HSE06 hybrid DFT gives CoPt8 (I4/mmm) (at 10 GPa) a net moment of 0.5 μB/atom.
MACE-MPA-0+D3(BJ) (machine-learned potential) gives Rb4Sr4AsPBi2 (I4mm, #107) (remark: without LO-TO splitting) a top optical phonon of 180 cm-1.
DFT (PBEsol) gives SrZn2N2 (P-3m1, #164) a volume of 13 Å³/atom.
DFT (PBEsol) predicts that Cs2Ni3Se4 (Fmmm) has a shear modulus (Hill average) of 9.86 GPa, a Young's modulus (Hill average) of 25.63 GPa, a Poisson's ratio (Hill average) of 0.299, a longitudinal speed of sound in a polycrystal of 2.528 km/s and a transverse speed of sound in a polycrystal of 1.353 km/s.
HSE06 hybrid DFT gives Ba3Pd3Zn3GaSi2 (Cm, #8) a volume of 24 Å³/atom.
DFT (PBEsol) gives Ba2Nb2O7 (C2/m, #12) a volume of 20 Å³/atom.
DFT (PBEsol) predicts that LaRh2B2N (I4/mmm) (remark: without LO-TO splitting) has a top optical phonon of 1159 cm-1.
DFT (PBEsol) predicts that BaSrCl4 (P4/nmm, #129) (superlattice period 2 + 2) has a bulk modulus of 36 GPa.
DFT (PBEsol) gives K2PtF6 (Fm-3m) a static permittivity of 7.
RPA@r²SCAN predicts that CsAgC2 (P4/mmm, #123) has an energy of formation of 0.3 eV/atom.
HSE12s gives HfFeGa5 (P4/mmm, #123) a density of states within about 0.2 eV of the Fermi level of 0.263 states/eV per atom.
EAM (force field) gives Ti2MoAu (Fm-3m, #225) a shear modulus (Hill average) of 35.87 GPa, a Young's modulus (Hill average) of 99.51 GPa, an elastic constant C11 of 162.6 GPa, an elastic constant C12 of 138.6 GPa, an elastic constant C44 of 71.63 GPa and a Poisson's ratio (Hill average) of 0.387.
rev-vdW-DF2 predicts that BaYZn4 (Immm) has an energy of formation of -0.3 eV/atom.
r2SCAN meta-GGA gives Be4SeO3 (P-43m, #215) a mean electron mass of 0.44 m_e.
DFT (PBEsol) gives Nb4Ti2Mo3 (P-3m1) a bulk modulus of 195 GPa.
rVV10 predicts that monoclinic As2Te3 (+2% (001) biaxial strain) has a lowest optical phonon at the zone centre (negative if imaginary) of 39.51 cm⁻¹.
DD-RSH-CAM predicts that Li2TeF6 (P-31m) has a computed smallest direct gap of 7.915 eV.
r2SCAN meta-GGA predicts that Rb2PdHg2Cl8 (C2/m, #12) (remark: without LO-TO splitting) has a top optical phonon of 342 cm-1.
DFT (PBEsol) predicts that CoRuAu2 (I-4m2, #119) (lattice parameters set to RuRhAu2 values) has a lowest optical phonon at the zone centre (negative if imaginary) of 88.70 cm⁻¹.
DFT-LDA predicts that SrMgIn2 (Fm-3m, #225) has a shear modulus (Hill average) of 14.88 GPa, a Young's modulus (Hill average) of 39.84 GPa, an elastic constant C11 of 59.76 GPa, an elastic constant C12 of 31.79 GPa, an elastic constant C44 of 15.51 GPa and a Poisson's ratio (Hill average) of 0.339.
r2SCAN meta-GGA predicts that LaZn3Al (I4mm) has a lowest optical phonon at the zone centre (negative if imaginary) of 69.48 cm⁻¹.
SG4 predicts that C2BrNO (P-1, #2) (at 1.5 gigapascals) has a computed smallest direct gap of 2.754 eV.
HSE06 hybrid DFT predicts that Ba3MoO6 (C2/m, #12) (+0.75% (001) biaxial strain) has a volume of 17 Å³/atom.
DFT (PBEsol) gives PbSn4Te5 (R-3m, #166) a volume of 32 Å³/atom.